First-principles data

Compound & Symmetry & Case & Method & Remark & Result \\
\hline
SnPtS4 & P2/m & - & PBE+D3(BJ) & doubtful & ε$_{s}$ 17.1 \\
CaTaO$_{3}$ & Pm-3m & in the SrTaO$_{3}$ lattice & MACE-MPA-0 (machine-learned potential) & - & longitudinal wave speed c$_{L}$ in a polycrystal 5.888 km s⁻¹; aggregate shear-wave velocity V$_{S}$ 2.776 km s⁻¹; θ$_{D}$ from the mean sound velocity 391.7 K \\